The reaction O-H* + GaMe3 → O-GaMe2* + CH4 (first ligand exchange) on OH-terminated α-Al$_{2}$O$_{3}$(0001) with a bridging-OH coverage of 15.3 per nm² (1.37 nm² cell) was studied in ωB97M-V//r2SCAN+rVV10 (remark: not checked against measurements), where its adsorption energy before reaction (negative if bound) equals -1.20 eV, its reaction energy (from the separated reactants to the separated products) equals -1.10 eV, its reaction energy (from the separated reactants to the separated products, at the best site found) equals -1.49 eV, its reaction energy (from the separated reactants to the adsorbed products, before desorption) equals -1.30 eV and its desorption energy of the gaseous product equals 0.21 eV. The etch step (*Ge)(*GeH)(*Si)SiH + HCl(g) → (*Ge)(*GeH)(*Si)SiCl + H2(g) (HCl replacing H) on Si$_{0.5}$Ge$_{0.5}$(100)-(2×1), with one H on each dimer atom (at a site where one Si atom starts bonded to H at 1.49, Si at 2.36, Ge at 2.40, Ge at 2.45 Å, 1.22 nm² cell) was studied in rev-vdW-DF2//r2SCAN+rVV10 (remark: r2SCAN+rVV10 missed its lab check on barriers; one random arrangement of the alloy), where its activation barrier (from the adsorbed state) equals 1.13 eV, its transition-state energy (relative to the separated reactants) equals 0.98 eV, its reverse barrier (from the adsorbed products) equals 1.88 eV and its overall barrier (largest rise from any state to a later one, desorption included) equals 1.13 eV. Al(C2H5)Cl2 adsorbed on Al/Rh-terminated RhAl(110) was studied in detailed balance with unit sticking on RPBE//rev-vdW-DF2 (remark: the same calculation in rev-vdW-DF2 missed its lab check on binding energies), where its log10 of the desorption rate constant in s⁻¹ (200 °C) equals 9.9, its log10 of the desorption rate constant in s⁻¹ (300 °C) equals 11.2 and its log10 of the desorption rate constant in s⁻¹ (400 °C) equals 12.0. Within HSE06 on r2SCAN+rVV10 geometries, 2H-WS$_{2}$ (P63/mmc) with a substitutional N_S density of 7.7×10²⁰ cm⁻³ (2.08% of the S sublattice) (bulk layered crystal, periodic array of neutral dopants, at the undoped r2SCAN+rVV10 lattice, no spin-orbit coupling) (remark: not checked against measurements; its carriers are neither clearly free nor bound) is found to have an energy of the conduction valley at 0.25 of the way from K to H relative to the band edge (undoped host) of 0.123 eV and a change on doping in the energy of the conduction valley at 0.25 of the way from K to H relative to the band edge of -0.101 eV. Within HSE06 on r2SCAN geometries, the intrinsic stacking fault on (111) in InP (space group F-43m) (under 2% compressive biaxial strain in the plane) (remark: not checked against measurements) is found to have a fault energy of 11.4 mJ/m². Zn solute at the Σ9 (221)[1$\bar{1}$0] STGB in fcc Cu (substituting for Cu, 5.21 solute atoms per nm²) was studied in r2SCAN, where its shortest Zn-Cu distance equals 2.52 Å, its shortest Zn-Zn distance equals 2.53 Å, its Bader charge of the Zn solute equals 0.20 e and its expansion normal to the boundary, relative to the clean one equals 0.08 Å. Within r2SCAN on HSE06 geometries, a Fe-for-In substitution (FeIn) in bixbyite indium oxide (charge 0, spin 5/2, on the In site with 6 O at a mean 2.19 Å, about C2 symmetry, nucleus: In with 6 O at 2.12 to 2.24 Å, 3.35 Å from the atom with the most spin, mean of 2 alike) (remark: the isotropic part lacks core polarization) is found to have an isotropic ¹¹⁵In hyperfine coupling a of -1.00 MHz and an axial ¹¹⁵In hyperfine coupling b (A∥ = a + 2b) of 0.45 MHz. the aqueous cleavage of the In-P bond of In(OH)2(H2O)-PH2 (a cluster model of InP) by HF (3 further explicit waters, etchant at 1 mol/L, a path on which the metal first binds the new group) was studied in ωB97M-V/SMD//B3LYP-D4 (remark: this method missed its lab check; no saddle was found, so a constrained structure stands in for it; includes the metal's uptake of water; the metal may hold too few waters), where its electronic energy of the second transition state relative to the separated reactants (In-F forms) equals -24.0 kJ/mol. the gas-phase dissociative ionization e⁻ + SnMeF3 → SnF3⁺ + CH3 + 2 e⁻ was studied in ωB97M-V//ωB97X-D3(BJ) (remark: not checked against measurements), where its thermochemical threshold energy at 0 K equals 13.20 eV. the conversion of Al(CH$_{3}$CH(CH$_{2}$)CH$_{3}$)2* and TiBr$_{4}$* to Al(CH$_{3}$CH(CH$_{2}$)CH$_{3}$)2Br* and TiBr$_{3}$* on aluminum-terminated γ-TiAl(110) was studied in harmonic transition-state theory on RPBE//rev-vdW-DF2 (remark: may include the slab's own magnetism; the program warned about an electronic state; close to its periodic image, so may depend on the cell's size; a lower minimum lies just before the saddle), where its log10 of the forward rate constant in s⁻¹ (200 °C, per site at unit coverages) equals 8.8, its log10 of the forward rate constant in s⁻¹ (300 °C, per site at unit coverages) equals 9.5 and its log10 of the forward rate constant in s⁻¹ (400 °C, per site at unit coverages) equals 10.0. MoO$_{2}$Cl$_{2}$* → MoOCl$_{2}$* + O* on Mo(110) precovered with 6.2 O/nm² (1.12 nm² cell) was studied in harmonic transition-state theory on rev-vdW-DF2 (remark: this method missed its lab check on clean surfaces' barriers; the layer rearranges into a higher form than its reference, and a lower one may exist; an adsorbed state may be short-lived), where its log10 of the backward rate constant in s⁻¹ (300 °C, per site at unit coverages) equals 7.6. Within PBE0-D3(BJ)//ωB97X-D3(BJ), the gas-phase dissociation ZrEtCl → ZrEt + Cl (remark: not checked against measurements; a ground state's spin is unsure) is found to have a bond dissociation energy at 0 K of 5.43 eV. the gas-phase dissociative electron attachment e⁻ + SiH(NEt2) → SiH + NEt2⁻ was studied in CCSD(T)//ωB97X-D3(BJ) (remark: not checked against measurements), where its thermochemical threshold energy at 0 K equals 3.35 eV. Within r2SCAN+rVV10, vacancy-compensated Al-doped Pca2₁ ZrO$_{2}$, Al on 6.25% of cation sites and vacancies on 1.56% of O sites ((001) film at -3% biaxial strain, one quasi-random Zr30Al2O63 cell, uniform polarization reversal through the tetragonal structure) (remark: this method missed its lab check; real films switch at far lower fields) is found to have an intrinsic coercive field from the path's steepest slope (forward) of 10.0 MV/cm and an intrinsic coercive field from the path's steepest slope (backward) of 7.9 MV/cm. Within ωB97M-V//ωB97X-D3(BJ), the gas-phase dissociative ionization e⁻ + SiMe3Et → SiMe2Et⁺ + CH3 + 2 e⁻ (remark: not checked against measurements) is found to have a thermochemical threshold energy at 0 K of 10.00 eV. the gas-phase reaction cyclo[CH2CH2CH2CH2CH2CH2CH2CH2] → cyclo[CH2CH2CH2CH2CH2CH2CHCH] + H2 was studied in CCSD(T)//PBE0-D3(BJ) (remark: not checked against measurements), where its reaction enthalpy at 298 K equals 117.5 kJ/mol. the reaction CH$_{2}$FCHF$_{2}$(g) → CHF$_{2}$CHF(g) + H(g) (parent molecule: 1,1,2-trifluoroethane) was studied in r2SCAN-D4//ωB97X-D3(BJ) (remark: not checked against measurements), where its bond dissociation energy at 0 K equals 4.04 eV. Within LAK on r2SCAN geometries, an O atom (bonded to 2 In, 1 Ga and 1 Zn; 3.45 Å from the defect) at interstitial H (charge -1; as H on metal; nearest metals Zn at 1.6 Å, Zn at 1.7 Å, Ga at 3.1 Å, In at 3.3 Å and In at 3.3 Å) in amorphous In-Ga-Zn oxide (In:Ga:Zn = 3:1:2) (remark: such values missed their lab check; a learned potential made the glass; usually not the lowest form at this charge) is found to have a quadrupole coupling C_Q of ¹⁷O of 1.87 MHz. Within r2SCAN with HSE06 band edges, an Al interstitial ($\mathrm{Al_{i}}$) in zinc blende gallium arsenide (space group F$\bar{4}$3m) (remark: a lower state may be missing) is found to have a lowest stable charge of 0.00 e. Within scalar-relativistic r2SCAN, a free pair of neutral potassium and molybdenum atoms (lowest electronic state found) is found to have a highest occupied orbital energy (1.2 Å apart) of -4.39 eV, a highest occupied orbital energy (1.3 Å apart) of -3.65 eV, a highest occupied orbital energy (1.4 Å apart) of -3.12 eV, a highest occupied orbital energy (1.5 Å apart) of -3.01 eV, a highest occupied orbital energy (1.6 Å apart) of -2.87 eV and a highest occupied orbital energy (1.8 Å apart) of -3.04 eV. Within PBEsol on r2SCAN+rVV10 geometries, TiO$_{2}$ in the rutile structure with Mg on 1 of the Ti sites and 1 O site left vacant in 8 formula units (lowest arrangement found, stress-free, space group Cm, the ideal rutile cell's axes a ≤ b) (remark: not checked against measurements) is found to have a mean Born effective charge of Mg along a of 2.36 e, a mean Born effective charge of Mg along b of 2.36 e, a mean Born effective charge of Mg along c of 2.37 e, a mean Born effective charge of Ti along a of 5.50 e, a mean Born effective charge of Ti along b of 5.50 e and a mean Born effective charge of Ti along c of 6.42 e. Within rev-vdW-DF2, a 5-atom Mo cluster on hydroxylated monoclinic HfO2(-111), with 2.3 terminal OH and 2.3 bridging OH per nm² (lowest form found, unreacted with the surface) (remark: the same calculation in r2SCAN+rVV10 missed its lab check; rests on an intact structure that is metastable against reacting with the surface) is found to have a binding energy per atom against isolated adatoms (positive if bound) of 2.40 eV, an energy to detach one atom as an isolated adatom of 2.89 eV, an energy per atom relative to the bulk metal of 2.55 eV, a binding energy per atom against free atoms (positive if bound) of 4.21 eV and an energy to split into adsorbed clusters of 3 and 2 atoms of 3.12 eV. Within ωB97X-D3(BJ), gaseous SnF(OH) (name: fluoro(hydroxo)tin) is found to have a zero-point energy of 0.401 eV. Within rev-vdW-DF2//PBE0-D3(BJ), the gas-phase reaction Si(CH3)3(OC(CF3)(CHC(CF3)(O))) → Si(CH3)(OC(CF3)(CHC(CF3)(O))) + C2H6 (remark: not checked against measurements; a ground state's spin is unsure) is found to have a reaction enthalpy at 298 K of 154.8 kJ/mol. One Ar atom in amorphous SiCN:H dielectric whose H atomic fraction is 21% (represented by Si$_{46}$N$_{32}$C$_{26}$H$_{28}$) (at one cell's lowest site, centred 2.35 Å from the nearest atom of the undisturbed glass, closest contact Ar to H 2.39 Å) was studied in rev-vdW-DF2 on r2SCAN+rVV10 geometries (remark: not checked against measurements; the glass is a bond-switching model), where its solution energy (from the free gas, negative if bound) equals -0.24 eV. A Sn-for-Al substitution (SnAl) in copper dialuminide (space group I4/mcm) (rich limits set by the pure elements or spontaneous vacancies, ignoring other compounds) was studied in optB86b-vdW on r2SCAN geometries (remark: not checked against measurements), where its solution energy (Cu-rich, Sn from bulk Sn) equals 0.33 eV and its solution energy (Al-rich, Sn from bulk Sn) equals 0.57 eV. A vacancy of O next to interstitial H in Si2N2O (space group Cmc21) (charge +1, Cs symmetry, atom: the defect's H, with 2 Si as neighbours) was studied in r2SCAN (remark: the H fills the vacancy), where its single-atom (Einstein) wavenumber (stiffest axis, with all other atoms held) equals 1504 cm-1, its single-atom (Einstein) wavenumber (middle axis, with all other atoms held) equals 891 cm-1 and its single-atom (Einstein) wavenumber (softest axis, with all other atoms held) equals 850 cm-1. Within HISS, H interstitial near the m-HfO$_{2}$(001)/a-SiO$_{2}$ interface (4.4 Å into the amorphous SiO2 from interface 2, bonded to 1 O at charge +1, bonded to 1 Si at charge -1) (remark: one site in one model; shallow levels aren't counted; its depth differs with its charge) is found to have a stable charge with the Fermi level at the VBM of monoclinic HfO2 of 1 e and a stable charge with the Fermi level at the CBM of monoclinic HfO2 of -1 e. gaseous SeBr4 (name: selenium tetrabromide) was studied in binary-encounter-Bethe (BEB) theory on Hartree-Fock orbitals with an ωB97M-V threshold (remark: not checked against measurements), where its total electron-impact ionization cross section at 10 eV equals 0.128 Å², its total electron-impact ionization cross section at 12 eV equals 1.11 Å², its total electron-impact ionization cross section at 15 eV equals 4.05 Å², its total electron-impact ionization cross section at 20 eV equals 8.98 Å², its total electron-impact ionization cross section at 30 eV equals 14.8 Å² and its total electron-impact ionization cross section at 50 eV equals 18.9 Å². Within ωB97M-V/SMD//B3LYP-D4 with no outer waters, the aqueous conversion of [Sn(SO4)(OH)2(H2O)3] (octahedral, singlet, ligand bound by 1 sulfuryl O) to [Sn(SO4)(OH)2(H2O)2] (octahedral, singlet, ligand bound by 2 sulfuryl O) (balanced by liquid water; ligand, in any protonation state: sulfate) (remark: not checked against measurements) is found to have a standard Gibbs energy change at 25 °C of 10.9 kJ/mol. t-phase HfO$_{2}$ (P42/nmc) with 6.25% Mg (cation-site basis) and 3.12% compensating O vacancies (O-site basis) (stress-free, one quasi-random Hf30Mg2O62 cell) was studied in r2SCAN (remark: not checked against measurements; the tetragonal cell is distorted, and is tetragonal only on average), where its mean optical permittivity equals 4.58. the gas-phase reaction Al(CH3CH(CH3)O)(CH3)2 + cyclo[CH2SiH2CH2SiH2] → Al(CH2SiH2CH2SiH2OCH(CH3)2)(CH3)2 (second reactant: a molecular model of a carbosilane ring of two Si; surface modeled: a low-k organosilicate) was studied in ωB97M-V//ωB97X-D3(BJ) (remark: not checked against measurements; the new group bends back onto the metal, which a surface may not allow; the bond is only partly broken in the product), where its reaction enthalpy at 298 K equals -129.3 kJ/mol, its Gibbs energy of reaction at 100 °C and 1 bar equals -51.9 kJ/mol, its Gibbs energy of reaction at 200 °C and 1 bar equals -31.9 kJ/mol, its Gibbs energy of reaction at 300 °C and 1 bar equals -12.2 kJ/mol and its Gibbs energy of reaction at 400 °C and 1 bar equals 7.2 kJ/mol.